With rev-vdW-DF2, we obtain for a freestanding sheet of WAsBr (both in-plane lattice constants changed by -1%) an E<sub>vac</sub> − E<sub>F</sub> of 4.51 eV.
Calculations on MgCdGe<sub>2</sub>P<sub>4</sub> [I-4, No. 82] (+2.4% (001) biaxial strain) with revTPSS yield a CBM effective mass of 0.22 mₑ.
With SevenNet-l3i5 (machine-learned potential), we obtain for MnS [P6<sub>3</sub>/mmc, No. 194] (under +1.12% shear between [1-100] and [0001]) a strain energy per atom of 0.189 meV atom⁻¹ and a shear component of the stress tensor of 0.320 GPa.
With GGA-PBEsol, we obtain for PtNiCu3 [R3m] (+3% biaxial strain in the (0001) plane, other dimensions held) a magnetization M of 0.09 μ_B/atom.